Computed values

SnVS₂Se₂ (Pm), 2D sheet, 2-layer-thick film / PBE+D3(BJ) / density of states within about 0.2 eV of the Fermi level: 0.455 states/eV per atom / spin polarisation near the Fermi level: 51.95 %
SnGe (R3̄m), (112̄0) facet, hydrogen-terminated film, 6.6 Å thick / r²SCAN / ionization potential: 4.9 eV
Pb₄SeS₃, 2D sheet / SevenNet-l3i5 (machine-learned potential) (remark: doubtful: the cell and its end members may not have kept one structure) / energy of mixing from PbSe and PbS as such sheets: 6.074 meV/atom
GeSi₂N₄ (Pm) / r²SCAN0 / theoretical widest gap near the Fermi level: 6.208 eV / theoretical gap between filled and empty levels: 6.208 eV